{"compound": "gaseous SH(NMe2)", "system": "name: (dimethylamido)hydridosulfur", "method": "binary-encounter-Bethe (BEB) theory on G0W0 levels//ωB97X-D3(BJ)", "remark": "not checked against measurements", "total ionisation cross section σ_ion for 70 eV electrons [Å²]": 12.6, "total ionisation cross section σ_ion for 100 eV electrons [Å²]": 12.1, "total ionisation cross section σ_ion for 200 eV electrons [Å²]": 9.44, "total ionisation cross section σ_ion for 500 eV electrons [Å²]": 5.46, "total ionisation cross section σ_ion for 1000 eV electrons [Å²]": 3.29}
{"compound": "gaseous LaHCl2", "system": "name: dichlorohydridolanthanum", "method": "binary-encounter-Bethe (BEB) theory on G0W0 levels//ωB97X-D3(BJ)", "remark": "not checked against measurements", "total ionisation cross section σ_ion for 70 eV electrons [Å²]": 13.5, "total ionisation cross section σ_ion for 100 eV electrons [Å²]": 12.7, "total ionisation cross section σ_ion for 200 eV electrons [Å²]": 9.59, "total ionisation cross section σ_ion for 500 eV electrons [Å²]": 5.40, "total ionisation cross section σ_ion for 1000 eV electrons [Å²]": 3.22}
{"compound": "gaseous Te(OH)(OtBu)", "system": "name: (tert-butoxo)(hydroxo)tellurium", "method": "binary-encounter-Bethe (BEB) theory on G0W0 levels//ωB97X-D3(BJ)", "remark": "not checked against measurements", "total ionisation cross section σ_ion for 70 eV electrons [Å²]": 20.5, "total ionisation cross section σ_ion for 100 eV electrons [Å²]": 19.9, "total ionisation cross section σ_ion for 200 eV electrons [Å²]": 15.8, "total ionisation cross section σ_ion for 500 eV electrons [Å²]": 9.24, "total ionisation cross section σ_ion for 1000 eV electrons [Å²]": 5.60}
{"compound": "gaseous Al(allyl)3", "system": "name: tris(allyl)aluminium", "method": "binary-encounter-Bethe (BEB) theory on G0W0 levels//ωB97X-D3(BJ)", "remark": "not checked against measurements", "total ionisation cross section σ_ion for 70 eV electrons [Å²]": 28.1, "total ionisation cross section σ_ion for 100 eV electrons [Å²]": 26.8, "total ionisation cross section σ_ion for 200 eV electrons [Å²]": 20.8, "total ionisation cross section σ_ion for 500 eV electrons [Å²]": 11.9, "total ionisation cross section σ_ion for 1000 eV electrons [Å²]": 7.18}
{"compound": "gaseous SnMe3(OMe)", "system": "name: methoxotrimethyltin", "method": "binary-encounter-Bethe (BEB) theory on G0W0 levels//ωB97X-D3(BJ)", "remark": "not checked against measurements", "total ionisation cross section σ_ion for 70 eV electrons [Å²]": 18.7, "total ionisation cross section σ_ion for 100 eV electrons [Å²]": 18.1, "total ionisation cross section σ_ion for 200 eV electrons [Å²]": 14.2, "total ionisation cross section σ_ion for 500 eV electrons [Å²]": 8.21, "total ionisation cross section σ_ion for 1000 eV electrons [Å²]": 4.95}
{"compound": "gaseous Se(OH)(OiPr)", "system": "name: hydroxo(isopropoxo)selenium", "method": "binary-encounter-Bethe (BEB) theory on G0W0 levels//ωB97X-D3(BJ)", "remark": "not checked against measurements", "total ionisation cross section σ_ion for 70 eV electrons [Å²]": 16.5, "total ionisation cross section σ_ion for 100 eV electrons [Å²]": 16.1, "total ionisation cross section σ_ion for 200 eV electrons [Å²]": 12.9, "total ionisation cross section σ_ion for 500 eV electrons [Å²]": 7.64, "total ionisation cross section σ_ion for 1000 eV electrons [Å²]": 4.64}
{"compound": "gaseous ZrCl3(NiPr2)", "system": "name: trichloro(diisopropylamido)zirconium", "method": "binary-encounter-Bethe (BEB) theory on Hartree-Fock orbitals with an ωB97M-V threshold", "remark": "not checked against measurements", "total ionisation cross section σ_ion for 70 eV electrons [Å²]": 29.5, "total ionisation cross section σ_ion for 100 eV electrons [Å²]": 28.8, "total ionisation cross section σ_ion for 200 eV electrons [Å²]": 22.9, "total ionisation cross section σ_ion for 500 eV electrons [Å²]": 13.4, "total ionisation cross section σ_ion for 1000 eV electrons [Å²]": 8.11}
{"compound": "gaseous AlH2Ph", "system": "name: dihydrido(phenyl)aluminium", "method": "binary-encounter-Bethe (BEB) theory on G0W0 levels//ωB97X-D3(BJ)", "remark": "not checked against measurements", "total ionisation cross section σ_ion for 70 eV electrons [Å²]": 18.1, "total ionisation cross section σ_ion for 100 eV electrons [Å²]": 17.3, "total ionisation cross section σ_ion for 200 eV electrons [Å²]": 13.3, "total ionisation cross section σ_ion for 500 eV electrons [Å²]": 7.63, "total ionisation cross section σ_ion for 1000 eV electrons [Å²]": 4.58}